Simulation summary

## bare tungsten(110), reaction Mo(CO)6 → Mo(CO)5* + CO* at a full inhibitor layer of 1,3-dimethylimidazol-2-ylidene (bound by IMe → C5H7N2* + ½ H2; 3.4 per nm²), A = 1.48 nm², P = 10 Pa
transition-state theory on optB88-vdW//r2SCAN+rVV10 results
remark: not checked against measurements; from a constrained structure, not a true saddle; other bonds change too; the top may be a constrained point on the way into the layer; with estimated vibrations
Arrhenius activation energy of the reaction from the adsorbed state (250 °C): 0.18 eV
log10 of the rate constant of the reaction from the adsorbed state in s⁻¹ (250 °C): 10.3
log10 of the reverse rate constant in s⁻¹ (250 °C): -5.7
log10 of the reaction probability per collision (250 °C): -0.6

## SiOCH model surface of methylated a-SiO₂ (2.8 Si-CH₃/nm², 1.4 OH/nm²), reaction O-H* + HfCl4 → O-HfCl3* + HCl, A = 1.45 nm², P = 10 Pa
transition-state theory on ωB97M-V//r2SCAN+rVV10 results
remark: r2SCAN+rVV10 missed its lab check on sticking probabilities; one patch of a glass that a learned potential made; the slab may have a lower form
Arrhenius activation energy of the reaction from the adsorbed state (250 °C): 0.75 eV
log10 of the rate constant of the reaction from the adsorbed state in s⁻¹ (250 °C): 5.2
log10 of the reverse rate constant in s⁻¹ (250 °C): 7.9
log10 of the reaction probability per collision (250 °C): -2.0

## amorphous Al2O3 with 7.2 OH per nm², reaction O-H* + PH2(tBu) → O-PH(tBu)* + H2 (PH2(tBu) = (tert-butyl)phosphine), 1.11 nm² cell, gas at 10 Pa
transition-state theory on r2SCAN+rVV10 results
remark: this method missed its lab check on sticking probabilities; a lower path may exist; one patch of a glass that a learned potential made; the slab has a lower form; with estimated vibrations
Arrhenius activation energy of the reaction from the adsorbed state (250 °C): 2.38 eV
log10 of the prefactor of the reaction from the adsorbed state in s⁻¹ (250 °C): 11.6
log10 of the rate constant of the reaction from the adsorbed state in s⁻¹ (250 °C): -11.3
log10 of the reverse rate constant in s⁻¹ (250 °C): -7.0
log10 of the reaction probability per collision (250 °C): -20.6

## non-crystalline Si₃N₄ with 4.3 surface NH₂ and 4.3 surface NH per square nanometer, reaction N-H* + MoOF4 → N-MoOF3* + HF at a full inhibitor layer of acetylacetone (enol) (bound by Hacac + NH2* → C5H7O2* + NH3; 3.4 per nm²), less one molecule per cell,, A = 1.16 nm², P = 10 Pa
transition-state theory on r2SCAN+rVV10 results
remark: not checked against measurements; its edge-sharing tetrahedra may be unusually reactive; one patch of a glass that a learned potential made; the slab has a lower form; with estimated vibrations
Arrhenius activation energy of the reaction from the adsorbed state (400 °C): 1.90 eV
log10 of the prefactor of the reaction from the adsorbed state in s⁻¹ (400 °C): 13.2
log10 of the rate constant of the reaction from the adsorbed state in s⁻¹ (400 °C): -1.0
log10 of the reaction probability per collision (400 °C): -8.9

## amorphous HfO₂ surface with an OH density of 6.7 nm⁻², reaction [C6H6N]* + Hf(MeCp)2Me(OMe) → Me* + [C6H6N]Hf(MeCp)2(OMe) (Hf(MeCp)2Me(OMe) = methoxo(methyl)bis(methylcyclopentadienyl)hafnium) at a full inhibitor layer of aniline (bound by aniline + OH* → C6H6N* + H2O; 4.2 per nm²), A = 1.19 nm², P = 10 Pa
transition-state theory on HSE06-D3(BJ)//r2SCAN+rVV10 results
remark: not checked against measurements; a higher saddle may lie on the way; from a constrained structure, not a true saddle; one patch of a glass that a learned potential made; with estimated vibrations
Arrhenius activation energy of the reaction from the adsorbed state (250 °C): 2.62 eV
log10 of the rate constant of the reaction from the adsorbed state in s⁻¹ (250 °C): -14.4
log10 of the reverse rate constant in s⁻¹ (250 °C): -10.1
log10 of the reaction probability per collision (250 °C): -26.0

## bare Ru(0001), reaction MoCl5 → MoCl4* + Cl* at a full inhibitor layer of acetylacetone (enol) (bound by Hacac → C5H7O2* + ½ H2; 2.5 per nm²), 1.57 nm² cell, gas at 10 Pa
transition-state theory on r2SCAN+rVV10 results
remark: not checked against measurements; from a constrained structure, not a true saddle; the adsorbed precursor is ionized, so this holds only at about one per cell; the inhibitors move aside, over an unknown barrier; the rate leaves out the wait in a deeper state, so may be far too fast; the top may be a constrained point on the way into the layer; with estimated vibrations
Arrhenius activation energy of the reaction from the adsorbed state (400 °C): 0.60 eV
log10 of the prefactor of the reaction from the adsorbed state in s⁻¹ (400 °C): 12.4
log10 of the rate constant of the reaction from the adsorbed state in s⁻¹ (400 °C): 7.9

## bare Cu(111), reaction HfCp(NMe2)3 → C11H22HfN3* + H* (by C-H scission; HfCp(NMe2)3 = (cyclopentadienyl)tris(dimethylamido)hafnium) at a full inhibitor layer of 3-hexyne (bound by hexyne → C6H9* + ½ H2; 2.7 per nm²), less one molecule per cell,, 1.48 nm² cell, gas at 10 Pa
transition-state theory on optB88-vdW//r2SCAN+rVV10 results
remark: not checked against measurements; an unconfirmed saddle; the inhibitors move aside, over an unknown barrier; with estimated vibrations
Arrhenius activation energy of the reaction from the adsorbed state (250 °C): 1.02 eV
log10 of the rate constant of the reaction from the adsorbed state in s⁻¹ (250 °C): 2.9
log10 of the reverse rate constant in s⁻¹ (250 °C): 10.9
log10 of the reaction probability per collision (250 °C): -5.9

## bare molybdenum(110), reaction Hf(NMe2)4 → C8H23HfN4* + H* (by C-H scission; Hf(NMe2)4 = tetrakis(dimethylamido)hafnium) at a full inhibitor layer of (dimethylamino)trimethylsilane (bound by SiMe3(NMe2) → SiC5H14N* + ½ H2; 2.0 per nm²), less one molecule per cell,, A = 1.54 nm², P = 10 Pa
transition-state theory on r2SCAN+rVV10 results
remark: not checked against measurements; with estimated vibrations
Arrhenius activation energy of the reaction from the adsorbed state (250 °C): 0.31 eV
log10 of the prefactor of the reaction from the adsorbed state in s⁻¹ (250 °C): 13.1
log10 of the rate constant of the reaction from the adsorbed state in s⁻¹ (250 °C): 10.1
log10 of the reverse rate constant in s⁻¹ (250 °C): 5.9
log10 of the reaction probability per collision (250 °C): 0.0